Simulation summary

[r2SCAN+U] LaTiO3 (lanthanum titanium trioxide) (R-3c): electrons per atom (filled shells, La 5d) = 1.2, band centre from the valence band top (filled shells, La 5d) = -5.33 eV, electrons per atom (filled shells, La 4f) = 0.2, band centre from the valence band top (filled shells, La 4f) = -4.20 eV, electrons per atom (filled shells, Ti 3d) = 2.1, band centre from the valence band top (filled shells, Ti 3d) = -3.64 eV
[HSE06 hybrid DFT] NaSrAuSe2 (P2/c): calculated band gap = 3.0 eV